## loss of H⁻ from GeH3(NCO) on gas-phase electron attachment to leave neutral GeH2(NCO)
r²SCAN-D4//ωB97X-D3(BJ) results
remark: not checked against measurements
thermochemical threshold energy at 0 K: 2.71 eV

## non-crystalline Al2O3 with 7.2 surface OH groups per square nanometer, reaction O-H* + AlMe2(OiPr) → O-AlMe2* + iPrOH (AlMe2(OiPr) = isopropoxodimethylaluminium), A = 1.11 nm², P = 10 Pa
transition-state theory on ωB97M-V//r²SCAN+rVV10 results
remark: r2SCAN+rVV10 missed its lab check on sticking probabilities; an unconfirmed saddle; one patch of a glass that a learned potential made; the slab has a lower form; with estimated vibrations
log10 of the reaction probability per collision (250 °C): 0.0

## wurtzite Zn0.67Mg0.33O with S on 4.17% of the anion sites, stress-free, one quasi-random Zn32Mg16O46S2 cell, single domain
DFT-LDA results
remark: not checked against measurements
elastic constant C11: 207 GPa
elastic constant C12: 123 GPa
elastic constant C13: 110 GPa
elastic constant C33: 199 GPa
elastic constant C44: 42 GPa

## hexagonal Ru (space group P63/mmc, No. 194), hydrogen atoms inserted at random interstitial positions, defect-to-lattice-site ratio 3.1:100, frozen ions, orientationally averaged
r²SCAN + Kubo-Greenwood on PBEsol geometries results
remark: not checked against measurements; may be somewhat high, as the method gives the perfect crystal a resistivity too
residual resistivity: 1.2 μΩ cm
residual resistivity per defect concentration: 0.38 μΩ cm per % of sites

## clean NiSi(010) (Pnma setting, b the shortest axis), N atom (bonded to 3 C and Al) of intact adsorbed AlH3(NMe3), adsorbed at an areal density of 0.89/nm²
r²SCAN+rVV10 results
remark: the thin slab distorts; the surface is metastable, as it has a lower form; at best metastable, as a reacted form is lower
bond length N-C: 1.48 Å
bond length N-Al: 2.01 Å
height above the adsorbate-free surface's top heavy atom: 3.6 Å

## gas-phase oxidative addition MoCp2 + H2 → MoH2Cp2
ωB97X-D3(BJ) results
H-H distance (broken bond, in the product): 2.04 Å
H-H Mayer bond order (broken bond, in the product): 0.00
Mo-H distance (new bond in the product): 1.67 Å
Mo-H Mayer bond order (new bond in the product): 0.84
Hirshfeld charge on the Mo in the product: 0.35 e

## monoclinic HfO2 (space group P21/c, No. 14), rhenium at the hafnium position, net magnetization 1 μB (q = -4), 0 μB (q = -5)
HISS results
remark: an unsure charge correction; such barriers missed their lab check, and real ones can be far lower
classical capture barrier from the configuration-coordinate curves (electron capture at charge -4): 0.01 eV
Marcus capture barrier (electron capture at charge -4): 0.01 eV

## c-Si, selenium–boron defect pair (Se_Si–B_Si), charge +1, C3v symmetry, local vibrational mode: the only one, 2-fold degenerate
r²SCAN results
isotope shift of the harmonic wavenumber (¹⁰B in place of ¹¹B at the defect's B): 25.7 cm-1

## orthorhombic Nb3B3C (space group Cmcm, No. 63), geometry optimized at the r²SCAN level, axis convention c < a < b
HSE results
ballistic conductance per area (across the (001) plane): 0.511 ×10¹⁵ S/m²
ballistic conductance per area (across the (100) plane): 0.547 ×10¹⁵ S/m²
ballistic conductance per area (across the (010) plane): 0.213 ×10¹⁵ S/m²
ballistic conductance per area (across the (110) plane): 0.544 ×10¹⁵ S/m²
ballistic conductance per area (across the (101) plane): 0.510 ×10¹⁵ S/m²
ballistic conductance per area (across the (011) plane): 0.509 ×10¹⁵ S/m²

## amorphous form of InGaZnO4, O atom (neighbours Ga at 1.88 Å (which has 4 O), Ga at 1.96 Å (4 O), In at 2.16 Å (6 O), In at 2.44 Å (4 O); 4.36 Å from the defect) at an O vacancy holding one H (charge 0; as H on metal; the missing O was bonded to 1 Ga and 2 Zn; nearest metals Ga at 1.7 Å, Zn at 2.1 Å, In at 2.6 Å, Zn at 3.0 Å and Zn at 3.4 Å)
LAK on r²SCAN geometries results
remark: a learned potential made the glass; this form is never the stable one in HSE06
net s spin on the atom (in its PAW sphere): 0.010 electrons
net p spin on the atom (in its PAW sphere): 0.057 electrons

## the reaction BH2Br* → BH2* + Br* on Mo(110)
rev-vdW-DF2 results
remark: the saddle is mainly another motion than the bond's breaking
B-Br distance in the transition state (breaking bond): 2.12 Å
magnitude of the transition state's imaginary frequency (rigid slab): 8 cm-1
net Bader charge on the adsorbate in the transition state: -0.77 e
zero-point correction to the forward barrier: -0.01 eV

## Cu native-oxide surrogate, Cu2O(100) with 5.6 bridging OH per square nanometer, reaction AlMe2(OiPr) → AlMe(OiPr)* + Me* (AlMe2(OiPr) = isopropoxodimethylaluminium), 1.43 nm² supercell
optB88-vdW//r²SCAN+rVV10 results
remark: not checked against measurements
reaction energy (from the separated reactants to the adsorbed products, with the surface annealed): -1.52 eV